Simulation summary

C (Fd-3m, #227), Co<sub>i</sub> | r2SCAN | nearest-neighbor Co-C distance (charge state +1): 1.67 Å | nearest-neighbor Co-C distance (charge state 0): 1.67 Å | nearest-neighbor Co-C distance (charge state -1): 1.72 Å
3C-SiC, Co<sub>Si</sub> | r2SCAN (remark: this charge state isn't settled) | nearest-neighbor Co-C distance (charge state -1): 1.95 Å | off-center displacement of Co (charge state -1): 0.00 Å